First-principles data

GaZnAg4Li2 in No. 123 was studied in SevenNet-0 (machine-learned potential), where its energy of mixing from LiAg2Ga and LiAg2Zn in the Fm-3m structure equals -4.939 meV/atom.